PBEsol + Landauer transport run on Al at the Σ17 (410)[001] symmetric tilt grain boundary in fcc Cu, dopant on Cu site, 3.79 dopant atoms/nm² (remark: the same calculation in r2SCAN missed its lab check on pure metals' clean boundaries; may not be converged) finished: excess specific resistance relative to the clean boundary = 0.030 fΩ m², RA = 0.158 fΩ m², average probability of electron reflection = 15.3 %, Landauer conductance per unit area = 0.9648 ×10¹⁵ S/m²
PBEsol + Landauer transport run on Cl on the Ni site at the (111) twin boundary in MnP-type NiSi, solute coverage of 2.63 nm⁻² (remark: the same calculation in r2SCAN missed its lab check on pure metals' clean boundaries; may not be converged) finished: excess specific resistance relative to the clean boundary = 0.38 fΩ m², RA = 1.85 fΩ m², average probability of electron reflection = 53.4 %, Landauer conductance per unit area = 0.2890 ×10¹⁵ S/m²
LAK + Landauer transport run on Si on the Cu site at the (101)[010] symmetric tilt grain boundary of θ-CuAl2, solute coverage of 4.34 nm⁻² (remark: the same calculation in r2SCAN missed its lab check on pure metals' clean boundaries; a lower structure of the clean boundary exists; the solute hardly binds there; the solute's site lies off the boundary plane; may not be converged) finished: excess specific resistance relative to the clean boundary = 0.232 fΩ m², RA = 0.909 fΩ m², average probability of electron reflection = 46.5 %, Landauer conductance per unit area = 0.5116 ×10¹⁵ S/m²
r2SCAN + Landauer transport run on hydrogen at a Σ7 (321)[-111] symmetrical tilt grain boundary in face-centered cubic rhodium, interstitial site, solute coverage 3.7 atoms/nm² (remark: this method missed its lab check on pure metals' clean boundaries; may not be converged) finished: excess specific resistance relative to the clean boundary = -0.013 fΩ m², RA = 0.490 fΩ m², average probability of electron reflection = 53.1 %, Landauer conductance per unit area = 1.084 ×10¹⁵ S/m²
LAK + Landauer transport run on Ti-decorated Σ7 (21-30)[0001] STGB of HCP Ru, dopant on Ru site, 1.64 dopant atoms/nm² (remark: the same calculation in r2SCAN missed its lab check on pure metals' clean boundaries; may not be converged) finished: excess specific resistance relative to the clean boundary = 0.092 fΩ m², RA = 0.671 fΩ m², average probability of electron reflection = 49.6 %, Landauer conductance per unit area = 0.7403 ×10¹⁵ S/m²
r2SCAN + Landauer transport run on fcc Ir Σ5 (210)[001] symmetric tilt grain boundary with F segregant, dopant on Ir site, 6.05 dopant atoms/nm² (remark: this method missed its lab check on pure metals' clean boundaries; the solute changed the boundary's structure; may not be converged) finished: excess specific resistance relative to the clean boundary = 0.336 fΩ m², RA = 0.793 fΩ m², average probability of electron reflection = 61.9 %, Landauer conductance per unit area = 0.7806 ×10¹⁵ S/m²
PBEsol + Landauer transport run on Σ3 (111)[1-10] symmetric tilt grain boundary of CsCl-structured RuAl with substitutional Ti on Ru sites, solute coverage of 3.24 nm⁻² (remark: the same calculation in r2SCAN missed its lab check on pure metals' clean boundaries; may not be converged) finished: excess specific resistance relative to the clean boundary = 0.7 fΩ m², RA = 2.20 fΩ m², average probability of electron reflection = 75.3 %, Landauer conductance per unit area = 0.3425 ×10¹⁵ S/m²
r2SCAN + Landauer transport run on interstitial F at the (131) twin boundary in C54 TiSi2, 1.37 solute atoms per nm², with a the shortest axis and c the longest (remark: this method missed its lab check on pure metals' clean boundaries; may not be converged) finished: excess specific resistance relative to the clean boundary = -0.070 fΩ m², RA = 1.87 fΩ m², average probability of electron reflection = 53.9 %, Landauer conductance per unit area = 0.2876 ×10¹⁵ S/m²
LAK + Landauer transport run on interstitial S at the asymmetric 52.2° grain boundary (3 -4 0)/(2 -11 10) (Σ75) in bcc Mo, site ranked 2 of 93 from the most stable by a learned potential, 0.67 solute atoms per nm² (remark: the same calculation in r2SCAN missed its lab check on pure metals' clean boundaries) finished: excess specific resistance relative to the clean boundary = 0.028 fΩ m², RA = 1.03 fΩ m², average reflection probability R for electrons incident from the (3 -4 0) grain = 54.2 %, average reflection probability R for electrons incident from the (2 -11 10) grain = 53.5 %, Landauer conductance per unit area = 0.5243 ×10¹⁵ S/m²
LAK + Landauer transport run on Σ3 (112)[1-10] symmetric tilt grain boundary of CsCl-structured NiAl with substitutional P on Ni sites, solute coverage of 1.24 nm⁻² (remark: the same calculation in r2SCAN missed its lab check on pure metals' clean boundaries; may not be converged) finished: excess specific resistance relative to the clean boundary = 0.191 fΩ m², RA = 0.497 fΩ m², average probability of electron reflection = 34.2 %, Landauer conductance per unit area = 0.6877 ×10¹⁵ S/m²